{"compound": "zincospiroffite (Zn₂Te₃O₈)", "method": "r²SCAN+rVV10", "net magnetic moment μ [μB/atom]": 0.00}
{"compound": "monoclinic Mo₂SeS₃", "space_group": "P2₁/m", "method": "r²SCAN+rVV10", "net magnetic moment μ [μB/atom]": 0.00}
{"compound": "orthorhombic Ba-Pd-Sn compound BaPdSn", "space_group": "Pnma", "method": "r2SCAN", "net magnetic moment μ [μB/atom]": 0.00}
{"compound": "orthorhombic scandium germanide (Sc₃Ge₄)", "space_group": "Cmcm", "method": "r2SCAN", "net magnetic moment μ [μB/atom]": 0.00}
{"compound": "β-Si₃N₄", "method": "r²SCAN+rVV10", "net magnetic moment μ [μB/atom]": 0.00}
{"compound": "chalcopyrite AgGaS₂", "method": "r²SCANh", "net magnetic moment μ [μB/atom]": 0.00}
{"compound": "cubic Fe-Co compound Fe₅Co₃", "space_group": "Im3̄m", "method": "r2SCAN", "net magnetic moment μ [μB/atom]": 2.38}
{"compound": "Sr7In3O2", "space_group": "Cmmm", "method": "r2SCAN", "remark": "the magnetic order is undecided", "net magnetic moment μ [μB/atom]": 0.02}